When manganese substituting for aluminum (next to 6 Al and 6 Co) in hexagonal Co₂Al₅ intermetallic (space group P6₃/mmc) (1/20 substitution) is calculated with PBEsol, the lattice constant a is 7.581 Å, the lattice constant c is 7.533 Å, the mean distance from the doped site to its 12 nearest neighbours is 2.522 Å and the change in volume per atom is -0.579 %. We ran HSE06 on Ru substituting for Si in β-Sr2SiO4 (space group P21/c) (1 in 4) and found that its substitution energy is 8.0 eV. We ran HSE06 on monoclinic Sr₂IrGaO₆ (strontium iridium gallium oxide) (space group C2/m) and found that its density of states within about 0.4 eV of the Fermi level is 0.033 states/eV per atom, its spin polarisation near the Fermi level is -97.40 % and its largest spin moment on one atom is 1.040 μB. When the (11-20) surface of rhombohedral Pt₂NiCu₅ intermetallic (space group R3m) (thickness t = 3.9 Å) is calculated with r2SCAN, the work function is 4.6 eV. We ran HSE06 on the (110) surface of tetragonal Sc₄FeGa₃ intermetallic (space group P4/mmm) (thickness t = 11.3 Å) (remark: doubtful: it includes the strain energy of another functional's geometry) and found that its surface energy is 1.6 J/m2. We ran rev-vdW-DF2 on a 2D slab of monoclinic ZrPtSe₄ (zirconium platinum selenide) (space group C2/m) (number of layers: 1) and found that its calculated band gap is 0.6 eV. When ScAgGa (space group P31m) is calculated with r2SCAN, the lattice constant a is 7.455 Å and the lattice constant c is 3.424 Å. We ran MS-PBEl on Ru substituting for Fe in NaFeS2O8 (space group C2/m) (1 in 4) (remark: not the ground state) and found that its net spin moment of the cell is 16 μB and its largest spin moment on one atom is 4.162 μB. When the (010) surface of monoclinic LaMoO₄ (lanthanum molybdenum oxide) (space group C2/c) (thickness t = 5.7 Å) is calculated with HSE06 (remark: doubtful: it includes the strain energy of another functional's geometry), the surface energy is 0.8 J/m2. When antimony substituting for tin (site 5 of 7) in trigonal Sn₇Ge₆Si₃ (space group P3m1) (1/21 substitution) is calculated with r2SCAN, the density of states within about 0.4 eV of the Fermi level is 0.179 states/eV per atom. When rhombohedral Ta₃NbS₈ (tantalum niobium sulfide) (space group R-3m) is calculated with r2SCAN+D3(BJ), the density of states within about 0.4 eV of the Fermi level is 0.472 states/eV per atom and the energy of mixing from TaS2 and NbS2 in the R-3m structure is -2.544 meV/atom. When a neutral missing rhodium atom (site 2 of 3) in tetragonal Sr₂Rh₄InAs₃ (strontium rhodium indium arsenide) (space group P-4m2) (cell size N_atoms = 30) is calculated with r2SCAN+D3(BJ), the density of states within about 0.4 eV of the Fermi level is 0.556 states/eV per atom. We ran r2SCAN on hafnium substituting for titanium in tetragonal CuTi₂Te₄ (copper titanium telluride) (space group I4₁/amd) (1/8 substitution) and found that its substitution energy is -0.3 eV. We ran r2SCAN+SOC on the (100) surface of LuCuAs2 (space group P4/nmm) (7.6 Å film) and found that its work function is 4.2 eV. When the neutral hydrogen interstitial in rock-salt YP (yttrium-rich, 32 atoms/cell) is calculated with r2SCAN, the defect formation energy is 0.7 eV. We ran TASK on a neutral missing platinum atom in trigonal ZrPtS₃Se (space group P3m1) (cell size N_atoms = 24) and found that its calculated widest gap near the Fermi level is 0.419 eV and its calculated gap between filled and empty levels is 0.419 eV. When germanium substituting for antimony (site 2 of 2) in trigonal Ga₆P₃AsSb₂ (space group P3m1) (1/6 substitution) is calculated with r2SCAN, the lattice constant a is 4.008 Å, the lattice constant c is 19.88 Å, the mean distance from the doped site to its 4 nearest neighbours is 2.407 Å and the change in volume per atom is -1.687 %. When a slab model of the (100) surface of CaFeNiAs₂ (calcium iron nickel arsenide) (t ≈ 8 Å, outermost As atoms replaced with Bi) is calculated with r2SCAN (remark: doubtful), the work function is 4.1 eV. When orthorhombic La₂ScRh₄Si₃ (lanthanum scandium rhodium silicide) (space group C222) is calculated with r2SCAN, the density of states within about 0.4 eV of the Fermi level is 0.557 states/eV per atom. When the (110) surface of tetragonal Cu₄Zn₄Al intermetallic (space group I4/mmm) (thickness t = 11.0 Å) is calculated with r2SCAN+D4 (remark: doubtful), the work function is 4.4 eV. When monoclinic PtSbAs (space group P2₁/c) is calculated with TM, the calculated band gap is 0.0 eV. We ran PBEsol on tetragonal GaAl₄N₅ (gallium aluminum nitride) (space group I4/m) and found that its lowest optical phonon at the zone centre (negative if imaginary) is 238.1 cm⁻¹. When rutile TiO2 (space group P42/mnm) is calculated with GW (G0W0 from r2SCAN), the calculated widest gap near the Fermi level is 3.298 eV and the calculated gap between filled and empty levels is 3.298 eV. When it is measured, the band gap is 3.0 eV (rutile). When the (101) surface of tetragonal CaScAu₄ intermetallic (space group P4/mmm) (thickness t = 13.3 Å) is calculated with HSE06, the density of states within about 0.2 eV of the Fermi level is 0.407 states/eV per atom.